1. AuIn, (001) film, about 13 Å thick, with Sn for the outermost In: GGA-PBEsol mean distance to the nearest neighbour 2.799 Å, height between the outermost atoms 10.75 Å, distance from a replaced site to the nearest atom of the rest of the film 2.815 Å
2. BaAl2Ge2 (space group I4/mmm), (101) surface, 8.1 Å film: GGA-PBEsol mean distance to the nearest neighbour 2.706 Å, distance between the film's outermost nuclei 6.814 Å, shortest distance between two atoms 2.494 Å